First-principles data

1. LiMn₂(PO₄)₃ in #2: r2SCAN+U mean Bader charge (Li) 0.91 e, mean Bader charge (Mn) 2.16 e, mean Bader charge (P) 3.89 e, mean Bader charge (O) -1.41 e
2. Ta₂Se₂S in #11: DFT-r2SCAN mean Bader charge (Ta) 1.48 e, mean Bader charge (Se) -0.93 e, mean Bader charge (S) -1.09 e
3. Sc₃ZrAl₈ in #156: DFT-r2SCAN mean Bader charge (Sc) 1.37 e, mean Bader charge (Zr) 0.96 e, mean Bader charge (Al) -0.63 e
4. Ca₃AuGa₃Ge₂ in #189: DFT-r2SCAN mean Bader charge (Ca) 1.36 e, mean Bader charge (Au) -1.35 e, mean Bader charge (Ga) 0.00 e, mean Bader charge (Ge) -1.36 e
5. K₂TlLaF₈ in #10: DFT-r2SCAN mean Bader charge (K) 0.90 e, mean Bader charge (Tl) 1.96 e, mean Bader charge (La) 2.37 e, mean Bader charge (F) -0.77 e
6. TaNbMoRh in P4mm: DFT-r2SCAN mean Bader charge (Ta) 0.92 e, mean Bader charge (Nb) 0.89 e, mean Bader charge (Mo) -0.55 e, mean Bader charge (Rh) -1.26 e
7. FrYZnTe3 in Cmcm: r2SCAN+rVV10 mean Bader charge (Fr) 0.79 e, mean Bader charge (Y) 1.87 e, mean Bader charge (Zn) 0.53 e, mean Bader charge (Te) -1.07 e
8. Ba₃Ga₃As₅ in #167: r2SCAN+rVV10 mean Bader charge (Ba) 1.38 e, mean Bader charge (Ga) 0.62 e, mean Bader charge (As) -1.20 e